Computed values

Sn segregant at the N-terminated Ir(111)/TiN(111) coincidence interface, area per solute 1.02 nm², supercell with 16:13 surface cells, rotation angle 13.9°, in-plane strains in TiN of 0.8% and 0.8%; RPBE (remark: not checked against measurements; an idealized interface, with no sites tried inside the TiN); energy change on moving the solute from a substitutional site in bulk Ir to the most stable segregation site: -1.43 eV